Ba<sub>4</sub>Al<sub>6</sub>O<sub>13</sub> (space group I-43m, cubic) was studied in r2SCAN, where its net magnetic moment equals 0.0 μB per atom.

Within r2SCAN, InWO<sub>4</sub> (space group Pmn2<sub>1</sub>, orthorhombic) is found to have a net magnetic moment of 0.0 μB per atom.

Within r2SCAN, CuAu-ordered Ga<sub>0.5</sub>Al<sub>0.5</sub>N (space group P-4m2, tetragonal) is found to have a net magnetic moment of 0.0 μB per atom.

Within r2SCAN, Ba<sub>3</sub>PbNiCrRe<sub>2</sub>O<sub>12</sub> (space group R3m, rhombohedral) is found to have a net magnetic moment of 0.1 μB per atom.

Within HSE06, a-type KCuF3 (space group I4/mcm) is found to have a net magnetic moment of 0.0 μB per atom.

BaAc3Co3NiC8 (space group P41) was studied in r2SCAN+rVV10, where its net magnetic moment equals 0.0 μB per atom.

Within r2SCAN+rVV10, TlBiS<sub>4</sub> (space group P4/nbm, tetragonal) is found to have a net magnetic moment of 0.0 μB per atom.

Ca<sub>2</sub>Mg<sub>3</sub>WC<sub>4</sub> (space group P-3m1, trigonal) was studied in r2SCANh, where its net magnetic moment equals 0.0 μB per atom.

HfMo2O8 (space group C2/m) was studied in vdW-DF3-opt2, where its net magnetic moment equals 0.0 μB per atom.

ordered Hf<sub>2</sub>Te<sub>0.5</sub>S<sub>0.5</sub> (space group P-3m1, trigonal) was studied in r2SCAN, where its net magnetic moment equals 0.0 μB per atom.

Within r2SCAN+rVV10, LiY<sub>3</sub>MgAs<sub>4</sub> (space group P2/m, monoclinic) is found to have a net magnetic moment of 0.0 μB per atom.

Cd3Sb2O8 (space group I41/a) was studied in r2SCAN, where its net magnetic moment equals 0.0 μB per atom.